{"compound": "NbWS₂Se₂", "space_group": "P6̄m2, hexagonal", "system": "molybdenum dopant on a tungsten site, 1 in 4", "method": "GFN1-xTB (tight binding)", "density of electronic states g(E) within roughly 0.4 eV on either side of the Fermi level [states/eV per atom]": 0.573}
{"compound": "alpha-Sr₂CrO₄", "space_group": "I4/mmm, tetragonal", "method": "GGA-PBEsol", "density of electronic states g(E) within roughly 0.4 eV on either side of the Fermi level [states/eV per atom]": 0.341, "spin polarisation in the vicinity of the Fermi level [%]": 89.43}
{"compound": "TaC", "space_group": "P63mc", "system": "neutral C vacancy (site 1 of 2), 32-atom cell", "method": "GGA-PBE", "density of electronic states g(E) within roughly 0.4 eV on either side of the Fermi level [states/eV per atom]": 0.424}
{"compound": "Ta₃Al₅", "space_group": "Pmmm, orthorhombic", "system": "neutral aluminum vacancy (site 1 of 4), 32-atom cell", "method": "r2SCAN meta-GGA", "density of electronic states g(E) within roughly 0.4 eV on either side of the Fermi level [states/eV per atom]": 0.452}
{"compound": "FeCoB2", "space_group": "Pmn21", "system": "Al substituting for Fe, 25% Al", "method": "DFT-LDA", "density of electronic states g(E) within roughly 0.4 eV on either side of the Fermi level [states/eV per atom]": 0.541, "spin polarisation in the vicinity of the Fermi level [%]": -9.03, "net spin magnetisation per cell [Bohr magnetons]": 0.606, "maximum spin magnetic moment on a single atom [Bohr magnetons]": 0.352}
{"compound": "SrSnP", "space_group": "P4/nmm, tetragonal", "method": "GGA-PBE", "remark": "doubtful: the average over energy may be far from the value at the Fermi level itself, and can even change the other way", "density of electronic states g(E) within roughly 0.4 eV on either side of the Fermi level [states/eV per atom]": 0.256}
{"compound": "Hf2S3Te", "space_group": "P3m1", "system": "neutral O interstitial, 24-atom cell", "method": "GGA-PBE", "remark": "doubtful: the average over energy may be far from the value at the Fermi level itself, and can even change the other way", "density of electronic states g(E) within roughly 0.4 eV on either side of the Fermi level [states/eV per atom]": 0.171}
{"compound": "SrPd₅", "space_group": "P6/mmm, hexagonal", "system": "lanthanum dopant on a strontium site, 25% La", "method": "GGA-PBEsol", "density of electronic states g(E) within roughly 0.4 eV on either side of the Fermi level [states/eV per atom]": 0.811}
{"compound": "Ba₂CoNiO₅", "space_group": "P4/mmm, tetragonal", "method": "GGA-PBEsol", "density of electronic states g(E) within roughly 0.4 eV on either side of the Fermi level [states/eV per atom]": 0.726, "spin polarisation in the vicinity of the Fermi level [%]": -77.41, "maximum spin magnetic moment on a single atom [Bohr magnetons]": 2.436}
{"compound": "Pd₂PtNi₅", "space_group": "P4/mmm, tetragonal", "system": "iron dopant on a palladium site, 25% Fe", "method": "GGA-PBEsol", "density of electronic states g(E) within roughly 0.4 eV on either side of the Fermi level [states/eV per atom]": 1.320, "spin polarisation in the vicinity of the Fermi level [%]": -51.47, "net spin magnetisation per cell [Bohr magnetons]": 10.96, "maximum spin magnetic moment on a single atom [Bohr magnetons]": 2.874}
{"compound": "Ru₂PtAg", "space_group": "P3m1, trigonal", "system": "gold dopant on a ruthenium site (site 5 of 6), 16.7% Au", "method": "PBEsol+SOC", "density of electronic states g(E) within roughly 0.4 eV on either side of the Fermi level [states/eV per atom]": 0.760}
{"compound": "Zr₃Ti₄PdSi₈", "space_group": "Pm, monoclinic", "system": "scandium dopant on a titanium site (site 1 of 4), 25% Sc", "method": "GGA-PBE", "density of electronic states g(E) within roughly 0.4 eV on either side of the Fermi level [states/eV per atom]": 0.559}
{"compound": "Hf₆NiSb₂", "space_group": "P6̄2m, hexagonal", "method": "PW91", "density of electronic states g(E) within roughly 0.4 eV on either side of the Fermi level [states/eV per atom]": 0.620}
{"compound": "Ta₄Nb₂CN₅", "space_group": "Pm, monoclinic", "system": "neutral nitrogen vacancy (site 3 of 5), 24-atom cell", "method": "revPBE", "remark": "doubtful: the average over energy may be far from the value at the Fermi level itself, and can even change the other way", "density of electronic states g(E) within roughly 0.4 eV on either side of the Fermi level [states/eV per atom]": 0.150}
{"compound": "θ-Al₂Cu", "space_group": "I4/mcm, tetragonal", "system": "neutral antisite copper on the aluminum sublattice, 24-atom cell", "method": "PBE+D4", "density of electronic states g(E) within roughly 0.4 eV on either side of the Fermi level [states/eV per atom]": 0.368}
{"compound": "Pd₂CoCuIn₈", "space_group": "P422, tetragonal", "method": "GGA-PBEsol", "density of electronic states g(E) within roughly 0.4 eV on either side of the Fermi level [states/eV per atom]": 0.513}
{"compound": "CaBe2Ge2-type LaNi₂As₂", "method": "DFT-LDA", "density of electronic states g(E) within roughly 0.4 eV on either side of the Fermi level [states/eV per atom]": 0.509}
{"compound": "HfZr₃N₄", "space_group": "Pm3̄m, cubic", "system": "oxygen dopant on a nitrogen site (next to 6 Zr), 1 in 32", "method": "LAK", "density of electronic states g(E) within roughly 0.4 eV on either side of the Fermi level [states/eV per atom]": 0.297}
{"compound": "NbMoS₄", "space_group": "P6̄m2, hexagonal", "method": "rev-vdW-DF2", "remark": "doubtful", "density of electronic states g(E) within roughly 0.4 eV on either side of the Fermi level [states/eV per atom]": 0.360}
{"compound": "germanium-I", "system": "neutral interstitial oxygen, 32-atom cell", "method": "GFN1-xTB (tight binding)", "density of electronic states g(E) within roughly 0.4 eV on either side of the Fermi level [states/eV per atom]": 0.049}
{"compound": "TiNb₂TaC₄", "space_group": "P2/m, monoclinic", "system": "tungsten dopant on a tantalum site, 1 in 4", "method": "r2SCAN+D3(BJ)+SOC", "density of electronic states g(E) within roughly 0.4 eV on either side of the Fermi level [states/eV per atom]": 0.333}
{"compound": "Co₂ZrSi₂", "space_group": "I4/mmm, tetragonal", "system": "antimony dopant on a silicon site, 1 in 10", "method": "GGA-PBE", "density of electronic states g(E) within roughly 0.4 eV on either side of the Fermi level [states/eV per atom]": 0.606}
{"compound": "YSc₂N₃", "space_group": "P3̄m1, trigonal", "system": "neutral yttrium vacancy, 36-atom cell", "method": "GGA-PBEsol", "remark": "doubtful", "density of electronic states g(E) within roughly 0.4 eV on either side of the Fermi level [states/eV per atom]": 0.298}
{"compound": "MgCNi₃", "space_group": "Pm3̄m, cubic", "system": "phosphorus dopant on a carbon site, 1 in 8", "method": "GGA-PBEsol", "density of electronic states g(E) within roughly 0.4 eV on either side of the Fermi level [states/eV per atom]": 0.577}
{"compound": "Ta3Ge4Si2", "space_group": "C222", "method": "LDA (VWN)", "density of electronic states g(E) within roughly 0.4 eV on either side of the Fermi level [states/eV per atom]": 0.320}
{"compound": "HfCoNiSi₂", "space_group": "C2/m, monoclinic", "system": "neutral nickel vacancy, 30-atom cell", "method": "r2SCAN meta-GGA", "density of electronic states g(E) within roughly 0.4 eV on either side of the Fermi level [states/eV per atom]": 0.544}
{"compound": "MnCo₇", "space_group": "R3̄m, rhombohedral", "method": "r2SCAN meta-GGA", "density of electronic states g(E) within roughly 0.4 eV on either side of the Fermi level [states/eV per atom]": 0.817, "spin polarisation in the vicinity of the Fermi level [%]": -63.46, "maximum spin magnetic moment on a single atom [Bohr magnetons]": 3.167}
{"compound": "lacunar spinel GaTa₄Se₈", "method": "GGA-PBE", "remark": "doubtful", "density of electronic states g(E) within roughly 0.4 eV on either side of the Fermi level [states/eV per atom]": 0.411}
{"compound": "Bi₂Se", "space_group": "P3̄m1, trigonal", "method": "DFT-LDA", "density of electronic states g(E) within roughly 0.4 eV on either side of the Fermi level [states/eV per atom]": 0.563}
{"compound": "Ag₆GaSn", "space_group": "P6̄m2, hexagonal", "method": "r2SCAN+rVV10", "density of electronic states g(E) within roughly 0.4 eV on either side of the Fermi level [states/eV per atom]": 0.290}
{"compound": "Ta₂Se₃S", "space_group": "P3m1, trigonal", "system": "neutral tantalum vacancy (next to 6 Se), 24-atom cell", "method": "r2SCAN meta-GGA", "density of electronic states g(E) within roughly 0.4 eV on either side of the Fermi level [states/eV per atom]": 0.481}
{"compound": "Hf₂ZrTiN₄", "space_group": "P2/m, monoclinic", "system": "oxygen dopant on a nitrogen site (next to 3 Hf, 2 Ti and 1 Zr), 12.5% O", "method": "GGA-PBEsol", "density of electronic states g(E) within roughly 0.4 eV on either side of the Fermi level [states/eV per atom]": 0.332}